DFT results

At the r2SCAN+rVV10 level, RuNF2 in P21/c shows a ΔHf of -1.32 eV per atom.

According to DFT-r2SCAN, PdZrO3 in P-1 has a ΔHf of -2.37 eV per atom.

According to r2SCAN+rVV10, a (10-13) slab of Sr2AgHgSnBi in P3m1 has a surface formation energy of 0.81 J m-2.

According to r2SCAN+rVV10, Gd2SnO5 in R3m (remark: the magnetic order is undecided) has a max. atomic moment of 6.85 μ_B, a magnetization of 0.00 T and an energetic preference for ferromagnetism over the lowest-lying alternative ordering of -3 meV per magnetic atom.

At the DFT-r2SCAN level, Fe5Si in P-3m1 shows a bulk elastic modulus of 175 GPa.

According to DFT-r2SCAN, Be4Si3CN8 in P1 has a bulk elastic modulus of 251 GPa.

According to DFT-r2SCAN, Y2Mo3N6 in Pbcn has a ρ_calc of 7.06 g/cm³ and a cohesive energy (E_coh) of 6.12 eV per atom.

At the DFT-r2SCAN level, TaNbOs8 in Amm2 shows a ΔHf of -0.08 eV per atom.

At the DFT-r2SCAN level, WMoN4 in P-6m2 shows a ΔHf of -0.38 eV per atom.

According to DFT-r2SCAN, Cs(O2)2Cl in Cm has a magnetic moment per atom of 0.00 μ_B/atom.

According to DFT-r2SCAN, Mn3Cu3Ge2 in P-6m2 has a theoretical electronic band gap of 0.00 eV.

At the DFT-r2SCAN level, CoPtIn in Cmcm shows a shear elastic modulus of 39 GPa and a Young's modulus E of 106 GPa.

According to DFT-r2SCAN, AlGe2MoN5 in Imm2 has a ρ_calc of 5.73 g/cm³ and a cohesive energy (E_coh) of 5.15 eV per atom.

At the r2SCAN+rVV10 level, In4As2Se3 in C2 shows a ρ_calc of 5.48 g/cm³, a decomposition energy (negative if stable) of 7 meV per atom and a cohesive energy (E_coh) of 3.29 eV per atom.

According to r2SCAN+U, manganic fluoride in R-3 has a ΔHf of -2.76 eV per atom. In the lab, MnF3 (C2/c) shows a formation enthalpy of -1071 kJ/mol (298.15 K).

According to DFT-r2SCAN, Pt3RhO5 in P1 has a magnetic moment per atom of 0.00 μ_B/atom.